We ran DFT (PBEsol) on Al4Ga4N7P in Cm (-1.2% (010) biaxial strain) and found that its lattice parameter along the a axis is 21.50 Å, its b lattice parameter is 3.254 Å, its unit-cell parameter c is 5.535 Å, its mass density is 4.575 g/cm³, its mean nearest-neighbor separation is 1.917 Å and its minimum first-shell distance around Ga is 1.946 Å.
We ran DFT (PBE) on an isolated sheet of ordered Sn0.5Ge0.5S2 (in-plane uniaxial ε = +1%, ⊥ shortest lattice translation) and found that its lattice parameter along the a axis is 3.560 Å, its b lattice parameter is 6.260 Å, its mean nearest-neighbor separation is 2.480 Å, its thickness excluding van der Waals radii is 2.902 Å, its minimum first-shell distance around S is 2.460 Å and its distance from sulfur to the furthest atom in its first coordination sphere is 2.593 Å.